{"formula": "Rh-on-Rh(100) thermal ALD (precursor: Rh(EtCp)(1,3-CHD), reactant: O2)", "case": "doses: 10 Pa for 2 s then 100 Pa for 10 s, with 5 s purges, chd: 1,3-cyclohexadiene", "xc": "a mean-field microkinetic model on rev-vdW-DF2 (worse than guessing on published processes)", "remark": "this model missed its lab check; the model has no sink for the precursor's carbon, so any that stays limits growth; saturation is unsure, as dense layers rebuild the surface; self-limited growth", "net per-cycle Rh growth at 200 °C [atoms/nm²]": 2.4, "net per-cycle Rh growth at 300 °C [atoms/nm²]": 2.5, "net per-cycle Rh growth at 400 °C [atoms/nm²]": 1.9}